DFT results

[hybrid DFT (HSE06)] Ni8SnAs2 (100) (No. 2), 4.1-Å-thick slab: E_vac − EF = 4.64 eV
[revPBE0] NaMn3O6 (C2/m), S substituting for O (site 1 of 2), 1 in 18 (remark: doubtful): theoretical energy separation between the highest filled and lowest empty states = 0.000 eV
[DFT (r2SCAN)] K2Na2SSe (P4mm), neutral H interstitial, 24-atom cell: largest host-atom relaxation distance = 0.138 Å
[DFT (r2SCAN)] VTi3C3N (R3m), O substituting for N, 1 in 4: energy of substitution = -1.81 eV
[hybrid DFT (HSE06)] Y3Cu8Ga (No. 8), Ag atom occupying a Cu lattice site (site 2 of 4), sublattice concentration 1/24 (remark: doubtful: it includes the strain energy of another functional's geometry): energy of substitution = 0.09 eV
[PET-OMAD-S (machine-learned potential)] Ti6In2N (No. 123): G_Hill = 50.08 GPa, modulus of elasticity (Hill average) = 132.3 GPa, elastic stiffness c11 = 183.5 GPa, elastic stiffness c12 = 107.1 GPa, elastic stiffness c13 = 96.26 GPa, elastic stiffness c33 = 152.9 GPa
[hybrid DFT (HSE06)] TiNb2Si3Ge3 (No. 5): theoretical VBM–CBM gap = 0.00 eV
[DFT (r2SCAN)] NiCuSn4 (No. 123), Al atom occupying a Sn lattice site, sublattice concentration 1/16: energy of substitution = -0.41 eV
[r2SCAN+D3(BJ)-ATM] HfTi2VN4 (No. 99), Zr atom occupying a Ti lattice site (site 1 of 2), sublattice concentration 1/8: energy of substitution = 0.37 eV
[DFT (r2SCAN)] Ti2TaNb8 (100) (No. 12), 11.6-Å-thick slab: E_surf = 2.32 J m-2
[DFT (r2SCAN)] MgHgZnS3 (C2), Bi substituting for Hg, 1 in 5: a-axis lattice constant = 5.625 Å, cell parameter along the b axis = 17.52 Å, unit-cell parameter c = 3.961 Å, avg. dopant–NN distance (4 neighbors) = 2.787 Å, change in average atomic volume = 2.032 %
[DFT (r2SCAN)] RbScGeBr6 (No. 149), Cd atom occupying a Sc lattice site, sublattice concentration 1/6: a-axis lattice constant = 7.079 Å, unit-cell parameter c = 7.575 Å, avg. dopant–NN distance (6 neighbors) = 2.785 Å, change in average atomic volume = -0.335 %